Simulation summary

Compound; Case; Functional; Remark; Bulk in-plane stress parallel to the 6.61 Å cell axis at the film's strain (negative if compressive) [GPa]; in-plane stress σ orthogonal to the 6.61 Å cell vector (bulk reference at the same strain, + tensile, − compressive) [GPa]; Magnitude of the in-plane shearing stress parallel to the cell's 6.61 Å side in a bulk crystal under identical strain [GPa]
a free-standing (011) film of 5 cation layers cut from polar orthorhombic (Pmn21) HfO2; indexed on a 3.4 × 5.1 × 3.8 Å cell, at -3% biaxial strain, bare, faces named by its polarization as cut; r2SCAN+rVV10; not checked against measurements; -12.44; -16.50; 0.01